formula  space group  system  functional  largest magnetic moment on any atom calculated with PBEsol+U+V [μB]
O9Sc2V4  P-3c1  element: V  PBEsol+U+V (U and V by linear response)  1.52